Computed values

| Formula | Symmetry | Case | Functional | Remark | Result |
|---|---|---|---|---|---|
| Re₇B₃ | #186 | r2SCAN structure | HSE06 hybrid DFT | - | product ρλ of resistivity and mean free path (constant mean free path, along a) 17.6 ×10⁻¹⁶ Ω m²; product ρλ of resistivity and mean free path (constant mean free path, along c) 14.1 ×10⁻¹⁶ Ω m²; product ρλ of resistivity and mean free path (constant mean free path, from the conductivity's mean over directions) 16.2 ×10⁻¹⁶ Ω m² |
| low quartz (SiO₂) | - | Fe_{Si} center, charge +1, spin 3/2, about C2 symmetry, nucleus: Fe with 4 O at 1.69 Å, part of the defect and with the most spin | PBEsol on HSE06 geometries | transition-metal guests' couplings missed their lab check; the orbital term is left out, and may be large | isotropic ⁵⁷Fe hyperfine coupling a -12.6 MHz; axial ⁵⁷Fe hyperfine coupling b (A∥ = a + 2b) -4.01 MHz |
| gaseous Ta(GeH3)Cl4 | - | name: tetrachloro(germyl)tantalum | r2SCAN-D4//ωB97X-D3(BJ) | not checked against measurements | vertical ionization energy 9.26 eV; adiabatic ionization energy (the cation is rearranged) 8.18 eV; vertical electron affinity 1.86 eV; adiabatic electron affinity 2.26 eV; anion vertical detachment energy 2.60 eV |
| Mo | #229 | self-supporting film (orientation (100), thickness 1.1 nm), 7 atomic layers, with 10.1 N atoms/nm² adsorbed in an ordered layer on the top face, in a competing spin state with moments of up to 0.51 μB that sum to 0.81 μB | r2SCAN meta-GGA | magnetic here, unlike the bulk, perhaps spuriously | relative energy per 8-atom cell (above its spin state with moments of up to 0.49 μB that sum to 0.55 μB) 0.002 eV |
| (110) ZnF₂ with one additional ZnF₂ unit | - | reaction Zn* + F* + Sn(acac)2(g) → Zn(acac)* + SnF(acac)(g) at the added Zn atom (originally bonded to 5 F), 1.65 nm² cell | rev-vdW-DF2//r2SCAN+rVV10 | not checked against measurements | reaction energy of the ligand's uptake -1.11 eV |
| Ti₄P₃ | #220 | - | rev-vdW-DF2 | not checked against measurements | formation energy (from solid Ti and black phosphorus) -1.21 eV per atom |
| gas-phase reaction ScMe3 → ScMe2 + Me | - | - | a collision-limit estimate on PBE0-D3(BJ) | not checked against measurements | log10 of an upper bound on the high-pressure rate constant in s⁻¹ (200 °C) -13.4; log10 of an upper bound on the high-pressure rate constant in s⁻¹ (300 °C) -8.2; log10 of an upper bound on the high-pressure rate constant in s⁻¹ (400 °C) -4.4 |
| the reaction Al(N(CH3)2)3* + TiCl4* → Al(N(CH3)2)3Cl* + TiCl3* on Al-terminated γ-TiAl(110) | - | - | optB88-vdW//rev-vdW-DF2 | the same calculation in rev-vdW-DF2 missed its lab check | activation barrier from the separately adsorbed reactants 0.98 eV |